First-principles data

Fe3AlO6 (Pna21, No. 33) by r2SCAN+U -> noncollinear stabilization energy relative to the most stable collinear configuration 6.3 meV per magnetic atom, frozen-geometry noncollinear (NCL) energy gain 7.2 meV per magnetic atom, noncoplanar energy gain ΔE vs. the lowest collinear or coplanar spin arrangement 0.0 meV per magnetic atom, energy gain ΔE of the lowest spin order identified, collinear or noncollinear, vs. the candidate's own order 6.3 meV per magnetic atom, ΔE = E(FM) − E(lowest order, noncollinear included) 212 meV per magnetic atom